## reaction IrCl3* + B* → IrCl2* + BCl* on the Ir(111) surface
rev-vdW-DF2 results
iridium-chlorine distance in the activated complex (bond being broken): 2.40 Å
forming Cl-B bond distance at the TS: 2.67 Å
imaginary frequency of the transition state (magnitude, rigid slab): 96 cm^-1
transition-state net Bader charge of the adsorbate: -0.09 e
E_ZPE(TS) − E_ZPE(IS): -0.03 eV